First-principles data

crystal  symmetry  system  method  remark  result
gas-phase reaction SiH3N(C(CH3)(NCH(CH3)2))(CH(CH3)2) → SiHN(C(CH3)(NCH(CH3)2))(CH(CH3)2) + H2  -  -  transition-state theory on ωB97M(2)//PBE0-D3(BJ) with Lindemann falloff  the same calculation in ωB97M-V missed its lab check on main-group rates  log10 of the first-order rate constant in s⁻¹ at 300 °C under 100 Pa of N₂ -8.7
gaseous Mo(EtCp)  -  name: (ethylcyclopentadienyl)molybdenum  binary-encounter-Bethe (BEB) theory on Hartree-Fock orbitals with an ωB97M-V threshold  not checked against measurements; Hartree-Fock's electronic state may differ from DFT's  total electron impact ionisation cross-section at 8 eV 0.835 Å²; total electron impact ionisation cross-section at 10 eV 1.89 Å²; total electron impact ionisation cross-section at 12 eV 3.27 Å²; total electron impact ionisation cross-section at 15 eV 5.48 Å²; total electron impact ionisation cross-section at 20 eV 9.85 Å²; total electron impact ionisation cross-section at 30 eV 16.0 Å²
aqueous cleavage of the Ge-F bond of Ge(OH)3-F by H2O2 (keeping its O-O bond)  -  3 additional explicit water molecules, 1 M etchant, associative mechanism  PBE0-D3(BJ)/SMD//B3LYP-D4  this method missed its lab check; in ωB97M-V/SMD it lies below a neighboring minimum, so is no barrier from that side  ΔG‡(TS2, H transfer) measured from the separated reactants at 25 °C 25.1 kJ mol⁻¹
amorphous Ga2O3  -  Ga atom (bonded to 4 O; 3.59 Å from the defect) at an O vacancy (charge 0; the missing O was bonded to 3 Ga; nearest metals Ga at 1.4 Å, Ga at 1.5 Å, Ga at 2.3 Å, Ga at 3.2 Å and Ga at 3.6 Å)  r2SCAN  such values missed their lab check; a learned potential made the glass  ⁷¹Ga NMR quadrupolar coupling parameter C_Q -13.3 MHz; EFG tensor asymmetry 0.66
nickel incorporated at one Si lattice site 2.7 Å beneath the IrSi(011) surface (Si-terminated)  -  indexed with b < a < c  rev-vdW-DF2  this method missed its lab check on pure metals  substitution energy relative to bulk Si and ferromagnetic bulk Ni 2.79 eV; E_seg (vs. equivalent site 4.5 Å deep, negative when this site is preferred) 0.12 eV
cadmium selenide  P6₃mc, #186  prism-plane stacking fault with (11-20) fault plane, 1/2[1-101] translation across the fault plane  HSE06 on r2SCAN geometries  not checked against measurements  planar fault energy 212 mJ/m²
diamond (carbon)  -  Mo_C  DD-RSH-CAM  not converged with the cell's size; less sure for a partly filled d or f shell  (-/0) CTL above the VBM 4.19 eV; (-/0) CTL below the CBM 1.37 eV
non-crystalline SiO₂ with 4.1 surface OH groups per square nanometer  -  reaction O-H* + HfCp(NMe2)3 → O-Hf(C5H5)(NMe2)2* + HNMe2 (HfCp(NMe2)3 = (cyclopentadienyl)tris(dimethylamido)hafnium) at a full inhibitor layer of (dimethylamino)trimethylsilane (bound by SiMe3(NMe2) + H* → SiC3H9* + C2H7N; 2.8 per nm²), surface cell area 1.45 nm²  HSE06-D3(BJ)//r2SCAN+rVV10  not checked against measurements; a spectator ligand has slipped on or left its metal; one patch of a glass that a learned potential made; the slab has a lower form  energy of the adsorbed products relative to the separated reactants 1.21 eV
gaseous CH2Ph⁺  -  singlet, cation of: benzyl radical  ωB97X-D3(BJ)  -  Hirshfeld group charge of CH₂ 0.35 e; Hirshfeld partial charge on the carbon bearing no hydrogen 0.00 e; lowest sum of Hirshfeld atomic charges over one CH group 0.08 e; most positive CH group charge (Hirshfeld) 0.19 e
Ce-doped anatase TiO₂ (2 Ce replacing Ti per 8 f.u.)  -  single quasirandom atomic arrangement, relaxed to σij = 0  LDA  the same calculation in r2SCAN+rVV10 missed its lab check; the rutile cell is partly reconstructed; the anatase cell is partly reconstructed; these methods wrongly put other TiO2 phases below rutile  energy with the rutile phase taken as zero -116.2 meV per formula unit
Si(001)-2x1 with a chemisorbed H layer  -  band of the Si-H stretch of SiH bonded to three Si (2 modes per cell) at the reacting site after the step H* + H* → H2(g) (with one atom from each of two neighbouring top atoms that aren't dimerised (SiH-H and SiH-H); each site atom also has an outer H), 2.4 nm² surface cell  PBEsol  not checked against measurements; the product may have lower forms  integrated IR absorption intensity per cell, polarised along the surface normal 27 km/mol
zinc-blende InP  F-43m  P on In's site next to Si on In's site, charge +1, Cs symmetry, local vibrational mode: the 2nd highest of 10 found about its light atoms  r2SCAN  the defect has a further local mode, which wasn't calculated; further local modes may be missing  harmonic wavenumber 417 cm-1; harmonic vibrational frequency (64-site supercell, single k-point) 418 cm-1; harmonic frequency with the defect's ²⁸Si replaced by ³⁰Si 410 cm-1
corundum (aluminum oxide)  -  Mg_Al-C_Al associate, charge 0, atom: O with 1 C at 1.28 Å, 1 Mg at 2.04 Å and 1 Al at 2.22 Å, 1.3 Å from the defect  r2SCAN  -  ground-state Bader charge of O -1.36 e; defect-induced change in the Bader charge on oxygen 0.31 e
beta-silicon nitride  -  Se_N, N site surrounded by 3 Si atoms averaging 1.73 Å away, m_tot(q = +2) = 1 μB, m_tot(q = +1) = 0 μB, q = +1 not in its ground-state configuration  DD-r2SCAN  such values missed their lab check  emission FWHM at 0 K for electron capture in charge state +2 0.63 eV
monoclinic zirconium dioxide  -  Si_Zr-C_O associate, net charge +4, oxygen site of coordination number 3, defect symmetry C1  r2SCAN  -  average distance between the defect C atom and 2 neighboring O atoms 1.276 Å; average distance between the defect Si atom and 2 neighboring O atoms 1.721 Å; total spin moment m_spin 0 μ_B
InGaZnO₄ with an amorphous structure  -  reaction In-O + H2O → In-OH + H-O of one molecule with one In-O bond, at one 2.27 Å bond picked as typical, with the attacked In bonded to 6 O, and the leaving O to 2 Ga, 1 Zn and 1 In at angles of 95°, 96° and 96° to the bond, in the product  r2SCAN+rVV10  a learned potential made the glass; other bonds change too; the attacked bond doesn't fully break  In(attacked)–O(leaving) distance 2.46 Å; In(attacked)–O(molecule) distance 2.49 Å; O–H distance (O from the molecule, H the transferred atom) 4.18 Å; distance of the transferred hydrogen atom from the leaving oxygen atom 1.03 Å
aqueous cleavage of the B-O bond of B(OH)2-OSi(OH)3 (a cluster model of borosilicate glass) by HF2⁻ with NH4⁺  -  extra explicit H2O: 3, etchant: 1 mol/L, preassociated, mechanism: associative  ωB97M-V/C-PCM//B3LYP-D4  this method missed its lab check; the change with temperature is unreliable  decadic logarithm of the Eyring–Polanyi rate per bond in s⁻¹ at 80 °C with the pre-formed etchant complex at 1 mol dm⁻³ 4.3
4H-silicon carbide  P6₃mc, #186  Cl_C-B_Si associate, 4H host, C1-symmetric defect of net charge 0  PBEsol at r2SCAN's lattice  -  average distance between the defect B atom and 3 neighboring C atoms 1.642 Å
Rb + Xe system (two neutral atoms in free space)  -  lowest state identified, atoms colliding head-on, vs. initial relative kinetic energy  scalar-relativistic PBE0  not checked against measurements  minimum internuclear distance at a collision energy of 1000 eV 0.701 Å; minimum internuclear distance at a collision energy of 3000 eV 0.4919 Å
interstitial H in amorphous Ga-Zn oxide (Ga:Zn = 5:1)  -  174-atom sample no. 5  HSE06  a learned potential made the glass; the activation energy is too high, to judge by measurements  effective long-range hopping barrier with the deepest site as energy zero, charge +1 1.16 eV
clean (10-10) face of AlN  -  reaction NH3(g) → NH2* + H* (dissociative adsorption; NH2 goes to the Al atom and H to the N atom) at two bonded surface atoms (bare Al and bare N), 1.23 nm² supercell  r2SCAN+rVV10  -  zero-point vibrational energy (ZPVE) correction to the barrier height, measured from the adsorbed state -0.15 eV; zero-point energy correction to the transition-state energy relative to the separated reactants -0.03 eV; ZPE(adsorbed state before reaction) − ZPE(separated reactants) 0.12 eV; ΔZPE of reaction (separated reactants → product) 0.06 eV
a free-standing (100) film of 6 cation layers cut from α-PbO2-type (Pbcn) SnO2  -  indexed on a 4.7 × 5.7 × 5.2 Å cell, bare  r2SCAN+rVV10  not checked against measurements  mean bond length of surface oxygen with 2 cation neighbours 1.98 Å; average Bader charge of surface O_2c -1.15 e; mean bond length of surface oxygen with 3 cation neighbours 2.06 Å; average Bader charge of surface O_3c -1.29 e
unsupported (100) nanosheet comprising 8 cationic layers of t-Hf₀.₅Zr₀.₅O₂ (P42/nmc)  -  indexed on a 3.6 × 3.6 × 5.2 Å cell, Hf and Zr in alternate planes, in-plane lattice relaxed, with areas as cut, bare  one-shot HSE06 on r2SCAN+rVV10 orbitals and geometries  not checked against measurements  E(parent bulk) − E(monoclinic P21/c bulk) 125.5 meV per cation
amorphous In-Ga-Zn-O (In:Ga:Zn = 3:1:2)  -  O atom (of a hydroxyl; neighbours Zn at 2.14 Å (which has 5 O), In at 2.15 Å (6 O), In at 2.57 Å (6 O); H at 0.979 Å; 0.98 Å from the defect) at interstitial H (charge +1; as a hydroxyl; nearest metals Zn at 2.4 Å, In at 2.5 Å, In at 2.7 Å, Ga at 3.0 Å and In at 3.0 Å)  r2SCAN with a full core hole  such values missed their lab check; a learned potential made the glass  E_onset(with defect) − E_onset(without defect) for the same atom's O K-edge absorption 1.82 eV; shift of the intensity-weighted mean energy of the O K-edge absorption vs. the same atom with the defect absent 0.89 eV